First-principles data

[DFT-r2SCAN] tetragonal WPdPt₆ (space group P4/mmm, no. 123): main component Vzz of the EFG tensor at W = -1.14 ×10²¹ V/m²
[r²SCAN with HSE06 band edges] triclinic La₂Si₂O₇ (lanthanum disilicate) (space group P1, no. 1), oxygen self-interstitial (Oᵢ), growth conditions giving the lowest defect formation energy (remark: further charges may be stable): formation energy at the VBM for charge state +2 = 1.03 eV
[r²SCAN with HSE06 band edges] CaAgP (space group P-62m), interstitial Ca, in the growth that favours it most (remark: further charges may be stable): formation energy at the VBM for charge state +2 = 4.16 eV, formation energy at the VBM for charge state +1 = 4.29 eV, formation energy at the VBM for charge state 0 = 4.44 eV
[r²SCAN+rVV10] I4₁md NbAs (001)/F-43m BN (110) junction (remark: this method failed a lab check: work of separation): ideal work of separation (W_sep) = 0.99 J/m^2